| Compound | Case | Functional | Remark | E<sub>TS</sub> − E(gas-phase reactant) [eV] |
|---|---|---|---|---|
| reaction Ir(EtCp)(cod)* → Ir(cyclo[C(CHCH3)CHCHCHCH])(cod)* + H* on Ir(211) precovered with 7.7 O per nm² | 1.82 nm² cell, cod: 1,5-cyclooctadiene | rev-vdW-DF2 | this method missed its lab check on clean surfaces' barriers; any barrier to entering the layer is left out | -1.05 |
| step NH<sub>3</sub>* → NH<sub>2</sub>* + H* on TMM-precovered Ru(10-15) (2.2 TMM/nm²) | 1.35 nm² cell, tmm: trimethylenemethane | r2SCAN+rVV10//rev-vdW-DF2 | the same calculation in rev-vdW-DF2 missed its lab check on clean surfaces' barriers; the layer has a lower arrangement that the search missed; counts from the reactant's rearranged layer; the top may be too high, as its layer is in a higher form than the reactant's; the search may have missed a lower arrangement of the layer; any barrier to entering the layer is left out | -0.20 |